Task: estimate the DFT (PBEsol) result for tetragonal Ca1 Mo2 O8 Pb1 in I-4.
Answer: incompressibility 77 GPa

Task: estimate the DFT (PBEsol) result for monoclinic C1 Co1 Fe1 Ge2 La2 in Cm (remark: without LO-TO splitting).
Answer: highest optical phonon frequency at Γ 855 cm⁻¹

Q: What does hybrid DFT (HSE06) give for a neutral Zn vacancy in Rh4ZnGe2 in P4/mmm (28-atom cell, from the pure elements) (remark: doubtful: it includes the strain energy of another functional's geometry)?
A: The formation energy E_f is 1.65 eV.

Q: What does DFT (PBEsol) give for orthorhombic Pb4 S1 Se5 Sn4 Te2 in Fmm2?
A: The enthalpy of formation is -0.44 eV per atom.

Q: What does DFT (r2SCAN) give for tetragonal Al4 Ni1 Pt3 in P4/mmm?
A: The enthalpy of formation is -0.91 eV per atom.

Task: estimate the MACE-MPA-0 (machine-learned potential) result for neutral Ga on the Cu site (Ga(Cu)) in orthorhombic Cu2 Ga1 Ni3 in Cmmm (36-atom simulation cell, with respect to the elemental phases).
Answer: formation energy E_f -0.96 eV

Task: estimate the hybrid DFT (HSE06) result for the (10-11) surface of CaZn2Bi2 in P-3m1 (7.0 Å film).
Answer: electron affinity (EA) 3.80 eV

Q: What does r2SCAN+SOC give for Mg substituting for Ti (Mg(Ti)) in cubic Au1 C1 Ti3 in Pm-3m (1 of 21 replaced) (remark: doubtful: it includes the strain energy of another functional's geometry)?
A: The energy of substitution is 1.28 eV.